Simulation summary

Crystal & Space group & System & Method & Remark & Result \\
\hline
tetragonal CoPtNi2 (100) & I-4m2, tetragonal & d_slab = 5.4 Å & DFT (r2SCAN) & doubtful & mean density of states in a window of roughly ±0.2 eV centred on E_F 0.950 states/eV per atom \\
MgTaRh2 & P4/mmm & (110) surface, 10.7 Å film & PBEsol+SOC & - & mean density of states in a window of roughly ±0.2 eV centred on E_F 0.669 states/eV per atom \\
orthorhombic ScCu2Si (001) & Cmcm, orthorhombic & d_slab = 9.5 Å & DFT (r2SCAN) & - & mean density of states in a window of roughly ±0.2 eV centred on E_F 0.250 states/eV per atom \\
cubic MgLaAgIn (110) & F-43m, cubic & d_slab = 7.7 Å & DFT (r2SCAN) & - & mean density of states in a window of roughly ±0.2 eV centred on E_F 0.500 states/eV per atom \\
trigonal InGa2N2As & P3m1, trigonal & - & hybrid DFT (HSE06) & - & mean density of states in a window of roughly ±0.2 eV centred on E_F 0.070 states/eV per atom \\
rhombohedral CaMgAu2 (11-20) & R-3m, rhombohedral & d_slab = 4.7 Å & BLYP & - & mean density of states in a window of roughly ±0.2 eV centred on E_F 0.399 states/eV per atom \\
Ti2Rh & I4/mmm & (001) surface, 4.8 Å film & DFT (PBEsol) & - & mean density of states in a window of roughly ±0.2 eV centred on E_F 1.671 states/eV per atom \\
tetragonal Sc3Ir2Cu (110) & P4/mmm, tetragonal & d_slab = 4.4 Å & HSE03+SOC & doubtful & mean density of states in a window of roughly ±0.2 eV centred on E_F 0.645 states/eV per atom \\
TiNiGeSi & Pmn21 & (100) surface, 3.8 Å film & DFT (PBEsol) & - & mean density of states in a window of roughly ±0.2 eV centred on E_F 0.661 states/eV per atom \\
rhombohedral Pt2Cu3Al2 & R3m, rhombohedral & - & DFT (LDA) & - & mean density of states in a window of roughly ±0.2 eV centred on E_F 0.429 states/eV per atom \\
ZrPdSn & P63/mmc & (10-10) surface, 12.1 Å film & DFT (r2SCAN) & - & mean density of states in a window of roughly ±0.2 eV centred on E_F 0.720 states/eV per atom \\
tetragonal VNi2Zn (110) & P4/mmm, tetragonal & d_slab = 7.2 Å & hybrid DFT (HSE06) & - & mean density of states in a window of roughly ±0.2 eV centred on E_F 0.504 states/eV per atom \\
Al2C & P63/mmc & (11-20) surface, 9.3 Å film & vdW-DF-C09 & - & mean density of states in a window of roughly ±0.2 eV centred on E_F 0.091 states/eV per atom \\
Sc2HfCu & - & (110) film, about 9 Å thick (on the ordered crystal's own axes), with Au for the outermost Cu & DFT (PBEsol) & - & mean density of states in a window of roughly ±0.2 eV centred on E_F 1.126 states/eV per atom \\
Ir8Rh & I4/mmm & (100) surface, 16.2 Å film & r2SCAN+SOC & - & mean density of states in a window of roughly ±0.2 eV centred on E_F 1.100 states/eV per atom \\
tetragonal LaCu2GaGe & P4/nmm, tetragonal & - & mBEEF & - & mean density of states in a window of roughly ±0.2 eV centred on E_F 0.410 states/eV per atom \\
LaSc5Zn4 & - & (101) film, about 10 Å thick (on the ordered crystal's own axes), with Hf for the outermost Sc & DFT (PBEsol) & - & mean density of states in a window of roughly ±0.2 eV centred on E_F 1.283 states/eV per atom \\
PtAu2 & P-3m1 & (10-11) surface, 11.6 Å film & DFT (PBEsol) & - & mean density of states in a window of roughly ±0.2 eV centred on E_F 0.477 states/eV per atom \\
TiPSe & - & (001) thin film, thickness ≈ 12 Å, indices referred to the ordered cell & DFT (LDA) & - & mean density of states in a window of roughly ±0.2 eV centred on E_F 0.455 states/eV per atom \\
YCoAl2 & Cmcm & (001) surface, 3.5 Å film & DFT (PBEsol) & doubtful & mean density of states in a window of roughly ±0.2 eV centred on E_F 1.062 states/eV per atom \\
U3Si & I4/mcm & (101) surface, 7.3 Å film & hybrid DFT (HSE06) & - & mean density of states in a window of roughly ±0.2 eV centred on E_F 1.140 states/eV per atom \\
TiSe & P-6m2 & (11-20) surface, 11.8 Å film & DFT (PBEsol) & - & mean density of states in a window of roughly ±0.2 eV centred on E_F 0.670 states/eV per atom \\
tetragonal NbNiAl2 & P4/mmm, tetragonal & - & DFT (r2SCAN) & - & mean density of states in a window of roughly ±0.2 eV centred on E_F 0.426 states/eV per atom; average Fermi velocity 4.539 10⁵ m/s \\
V3Cr4 & R3m & (11-20) surface, 6.1 Å film & DFT (r2SCAN) & - & mean density of states in a window of roughly ±0.2 eV centred on E_F 1.196 states/eV per atom \\